Simulation summary

Formula  Symmetry  Case  Theory  Remark  Result
isolated Ne atom on a freestanding graphene monolayer with a single C vacancy defect  -  at the TS for diffusion through the layer  rev-vdW-DF2 on r²SCAN+rVV10 geometries  a lower path may be missing  magnetic moment from the integrated net spin density 0.00 μB; m_opp,max within the PAW sphere 0.40 μB; largest site-projected magnetic moment, absolute value within its PAW sphere 0.40 μB
decomposition of surface-bound Si2Cl6 to surface-bound SiCl2SiCl3 and Cl on Si-terminated CoSi2(111) bearing an Cl precoverage of 8.1 per nm²  -  lateral cell area: 1.12 nm²  harmonic transition-state theory on RPBE//rev-vdW-DF2  the surface itself rearranges; the saddle has no imaginary mode on a rigid slab; the layer rearranges into a higher form than its reference, and a lower one may exist; the saddle is mainly another motion than the bond's breaking; may be too fast, as any rise to the separated fragments isn't counted; the reactant is unbound in this method, so this means little  decadic logarithm of the forward rate coefficient in s⁻¹ at 200 °C -46.6; decadic logarithm of the forward rate coefficient in s⁻¹ at 300 °C -36.5; decadic logarithm of the forward rate coefficient in s⁻¹ at 400 °C -29.3
methyl-terminated OSG (SiCOH) with Me/Si = 1.0 (Si22C22O33H66 cell)  -  reaction Si-CH3 + CH3OH → Si-OCH3 + CH4 of one molecule with one Si-CH3 bond, one site picked for a low-lying product, d(Si–C) = 1.85 Å, attacked Si bound to 3 O + 1 C, leaving C to 3 H + 1 Si, ∠Si–C–X = 111°, 111°, 112°  rev-vdW-DF2 on r²SCAN+rVV10 geometries  not checked against measurements; the glass is a bond-switching model  energy of the unreacted molecule adjacent to the bond vs. the isolated molecule and guest-free glass 0.06 eV
amorphous InGaZnO_x (In/Ga/Zn molar ratio 1/4/1)  -  Zn atom (bonded to 5 O; 3.99 Å from the defect) at an O vacancy (charge 0; the missing O was bonded to 3 Ga and 1 Zn; nearest metals Ga at 1.4 Å, Ga at 1.8 Å, Ga at 2.4 Å, Zn at 2.5 Å and Ga at 3.7 Å)  HSE06 on r²SCAN geometries  such values missed their lab check; a learned potential made the glass  ⁶⁷Zn C_Q 16.2 MHz
amorphous InGaZnO_x (In/Ga/Zn molar ratio 2/1/3)  -  O atom (bonded to 2 In, 1 Ga and 1 Zn at 1.84 to 2.30 Å), defect-free, melt-quenched sample 7  r²SCAN with semicore states  such values missed their lab check; a learned potential made the glass  nuclear quadrupole coupling constant C_Q of ¹⁷O 2.10 MHz
amorphous InGaZnO4 with 6.9 OH per nm²  -  band of the symmetric Si-C stretch of CH3 bonded to Si (one mode per cell) at the reacting site after the step O-H* + SiMe3(NMe2) → O-SiMe3* + HNMe2, 1.2 nm² cell  rev-vdW-DF2  one small patch, and a learned potential made the glass; the product may have lower forms  average length of the bonds undergoing the stretching vibration 1.881 Å
gaseous ZnEt2(AsH3)  -  name: (arsine)diethylzinc  G0W0@ωB97X-D3(BJ)//ωB97X-D3(BJ)  not checked against measurements  EB of occupied level 2 (numbered from the HOMO, degenerate levels grouped) 9.5 eV; EB of occupied level 3 (numbered from the HOMO, degenerate levels grouped) 11.3 eV; EB of occupied level 4 (numbered from the HOMO, degenerate levels grouped) 11.9 eV; EB of occupied level 5 (numbered from the HOMO, degenerate levels grouped) 12.4 eV; EB of occupied level 6 (numbered from the HOMO, degenerate levels grouped) 13.3 eV; EB of occupied level 7 (numbered from the HOMO, degenerate levels grouped) 13.5 eV
m-HfO2(-111) surface, modified from bare by replacing O with 2 Cl (0.8 nm⁻²)  -  recoil ejection of HfCl2 from the surface, HfCl2 kicked as a unit along the outward surface normal, shared ligands included, bound by 5 Hf-O and 3 Cl-Hf bonds, Hf 1.77 Å below the topmost atom, 1.31 nm² supercell, T = 0 K  r2SCAN  -  ⟨d(Hf-O)⟩ to the surface before the kick 2.12 Å; ⟨d(Cl-Hf)⟩ to the surface before the kick 2.82 Å; mean d_Hf-Cl within the group before the kick 2.76 Å; sum of Bader charges over the group's atoms prior to recoil 1.22 e; atoms-in-molecules (AIM) charge on the kicked Hf before the impulse 2.61 e; mean Bader charge ⟨q_Hf⟩ of its bonding partners before the recoil 2.60 e
the aqueous cleavage of the Sc-N bond of Sc(OH)2(H2O)-NHSc(OH)2(H2O) (a cluster model of ScN) by acid hydrolysis with H3O⁺  -  3 further explicit waters, etchant at 1 mol/L, hydrolysis  PBE0-D3(BJ)/SMD//B3LYP-D4  this method missed its lab check; the metal has fewer neighbors than in many solids, so may react far more easily than its film; the metal may hold too few waters; ωB97M-V's barriers on metals are below measured ones; forms with a further bridge, which can be much lower, were left out  free energy of activation ΔG_act (25 °C, max. rise from reactants or any prior minimum) 49.0 kJ/mol; log₁₀(k_TST/s⁻¹) per bond (25 °C, [etchant] = 1 M) 4.2
a-Al2O3 surface, OH coverage 7.2 nm⁻²  -  reaction O-H* + WF6 → O-WF5* + HF (first ligand exchange), lateral cell area of 1.11 nm²  transition-state theory on r²SCAN+rVV10  this method missed its lab check on barriers; one patch of a glass that a learned potential made; other bonds change too; the products lie above the transition state  log10(k/s⁻¹) from the adsorbed state at 100 °C 7.5; log10(k/s⁻¹) from the adsorbed state at 200 °C 8.4; log10(k/s⁻¹) from the adsorbed state at 300 °C 9.1; log10(k/s⁻¹) from the adsorbed state at 400 °C 9.5
NiAl  Pm-3m  Mn-C pair (Mn on Al's site and C off-centre on a vacant Ni site), CsCl type structure, 108-site supercell, 1.90 Å apart, on lattice sites 2.48 Å apart, sharing 3 host neighbours, C beside 1 Ni and 3 Al  PBEsol on rescaled r²SCAN geometries  not checked against measurements; the lone C has another site of nearly the same energy; may include binding to the vacancy beside C  binding energy (positive for attraction) 0.831 eV
glassy Ga2O3  -  O atom (neighbours Ga at 1.85 Å (which has 4 O), Ga at 1.87 Å (4 O), Ga at 1.95 Å (5 O); 3.12 Å from the defect) at an O vacancy (charge 0; the missing O was bonded to 3 Ga; nearest metals Ga at 1.6 Å, Ga at 1.7 Å, Ga at 1.8 Å, Ga at 3.2 Å and Ga at 3.4 Å)  LAK on r²SCAN geometries  such values missed their lab check; a learned potential made the glass  nuclear quadrupole coupling constant C_Q of ¹⁷O 5.91 MHz; EFG asymmetry parameter η 0.32
gaseous Sn(OEt)  -  name: ethoxotin  binary-encounter-Bethe (BEB) theory on G0W0 levels//ωB97X-D3(BJ)  not checked against measurements  electron-impact ionisation rate coefficient for Maxwellian electrons at kT = 2 eV 1.2e-15 m³/s; electron-impact ionisation rate coefficient for Maxwellian electrons at kT = 3 eV 5.7e-15 m³/s; electron-impact ionisation rate coefficient for Maxwellian electrons at kT = 5 eV 2.6e-14 m³/s; electron-impact ionisation rate coefficient for Maxwellian electrons at kT = 10 eV 1e-13 m³/s
TiAlN2  I41/amd, No. 141  Ga(Ti) defect, alloy with an ordered atomic arrangement  RPBE on r²SCAN geometries  not checked against measurements  solution energy of Ga relative to bulk Ga and bulk Ti 3.54 eV
slab model of the tetragonal ZrO2 (101) surface (P42/nmc, free-standing, 6 cation layers)  -  Miller indices based on a 3.6 × 3.6 × 5.2 Å unit cell, unpassivated, 2 Sc_Zr + 1 V_O per 45 Å² cell, Sc in the surface cation layer  one-shot HSE06 on r²SCAN+rVV10 orbitals and geometries  the same calculation in r2SCAN+rVV10 missed its lab check; the doped film is only metastable with the dopants in the middle; includes a rearrangement of a face with the dopants in the middle  E_seg relative to the middle of the film (negative means favorable) -0.479 eV per Sc
α-cristobalite SiO2(101) with a single-silanol density of 4.9 nm⁻²  -  reaction O-SiH2(OH)* + H2O → O-SiH(OH)2* + H2 (co-reactant's ligand exchange; following O-H* + SiH2(NEt2)2 → O-SiH2(NEt2)* + HNEt2 and then O-SiH2(NEt2)* + H2O → O-SiH2(OH)* + HNEt2; the grafted Si is bonded to one O of the surface), lateral cell size 1.63 nm²  RPBE//r²SCAN+rVV10  r2SCAN+rVV10 missed its lab check on barriers; a higher saddle may lie on the way  activation energy Ea measured from the adsorbed state 1.70 eV; TS energy relative to isolated reactants 1.29 eV; backward activation energy from the adsorbed product complex 2.12 eV
the reaction MoO(acac)2* → Mo(acac)2* + O* on Mo(111)  -  acac: acetylacetonate  RPBE//rev-vdW-DF2  -  Ea from the adsorbed reactant 0.62 eV
adsorbate-free Ge(100) with buckled Ge-Ge dimers in a p(2×2) arrangement  -  surface Ge atom (bonded to 3 Ge, and to C of the adsorbate; 0.5 Å below the adsorbate-free surface's top heavy atom) beside intact adsorbed Pt(MeCp)Me3, adsorbed at a surface density of 0.78 × 10¹⁴ per cm²  r²SCAN+rVV10  partly dissociated, with a bond stretched by over 18%; at best metastable, as a reacted form is lower  shortest Ge–Ge bond 2.44 Å; largest bond length d(Ge–Ge) 2.50 Å; length of the Ge-C bond to the adsorbed species 2.07 Å
ferroelectric o-phase (Pca21) Hf0.5Zr0.5O2 (001) layer between two grounded W (110) contacts  -  8 cation planes thick, ordered alloy, bcc W strained to fit the film, abrupt single-domain model, polarization counted from cubic fluorite, with V in place of all the outermost cations and 1/2 O added for each outermost cation at its top interface, at the top electrode  spin-polarized r²SCAN+rVV10 on geometries relaxed without spin  the same calculation in r2SCAN+rVV10 missed its lab check; sensitive to spin; includes any change in the interface's bonding  electron barrier with polarization pointing away from the electrode minus that with it pointing toward the electrode -0.41 eV
product complex of the gas-phase protolysis Sc(Me-amd)Cp2 + HCl → Sc(Me-amd)CpCl + CpH  -  singlet; Me-amd: N,N'-dimethylacetamidinate  ωB97X-D3(BJ)  -  hydrogen–carbon distance for the bond that the reaction forms 1.10 Å; hydrogen-carbon bond order from Mayer analysis for the bond that the reaction forms 0.90
zinc-blende SiGe  -  P(Ge)-Va(Ge), ordered compound, not a random alloy, M_tot(q = 0) = 1 μB, M_tot(q = -1) = 0 μB  DD-r²SCAN  the same atoms are lower as another defect; it has rearranged away from the named sites; a lower electronic state was found; such values missed their lab check  vertical luminescence energy for conduction-band electron capture, initial defect charge 0 0.36 eV; E_abs for hole photoemission to the valence band from q = 0 (vertical) 0.74 eV
missing O atom near the interface of noncrystalline SiO2 with the β-Ga2O3(-201) surface  -  3.0 Å into the β-Ga2O3 from interface 2, at a site bonded to 4 Ga, Fermi level at the VBM of β-Ga2O3, against O2 molecules  HISS  one site in one model; includes a wider rearrangement of the stack; not converged with the cell's size; not checked against measurements  ΔEf, charge state +2 -2.51 eV
one H sitting in an O vacancy of amorphous In-Sn oxide having In:Sn = 1:1  -  EF = EC, with ½O2 and ½H2 as reference states  HISS  a learned potential made the glass; not checked against measurements; some of its traps are shallow in r2SCAN, and may ionise in a larger cell; at some sites another trap is over 1 eV lower  formation energy standard deviation among defect sites, charge -1 0.88 eV
amorphous InGaZnO_x (In/Ga/Zn molar ratio 1/2/1)  -  O atom (bonded to 1 In, 1 Ga and 1 Zn; 2.84 Å from the defect) at interstitial H (charge -1; as H on metal; nearest metals Ga at 1.7 Å, In at 2.1 Å, Zn at 3.5 Å, Ga at 3.6 Å and Ga at 3.8 Å)  HSE06 on r²SCAN geometries  such values missed their lab check; a learned potential made the glass; usually not the lowest form at this charge; includes a lasting rearrangement of the glass  nuclear quadrupole coupling constant C_Q of ¹⁷O 4.77 MHz